First-principles data

formula & symmetry & method & remark & E$_{form}$ [eV/atom] \\
\hline
Sn$_5$CdO$_6$ & Pm & SevenNet-0 (machine-learned potential) & doubtful: it includes the strain energy of another functional's geometry & -1.24 \\
Ca3La & Pm-3m & r2SCAN+D3(BJ) & doubtful: it includes the strain energy of another functional's geometry & 0.11 \\